Calculated properties

a 2-atom Co cluster on bare TaC(100), lowest flat-lying form | r2SCAN+rVV10 (remark: its magnetic state differs between methods) | minimum Co-Co interatomic distance in the cluster: 2.28 Å | shortest distance to a surface C atom: 1.82 Å | cluster net charge from Bader analysis: -0.08 e | net Hirshfeld spin moment of the cluster: 3.6 μB | adhesion energy relative to the free cluster frozen in its supported geometry (positive = bound): 5.24 eV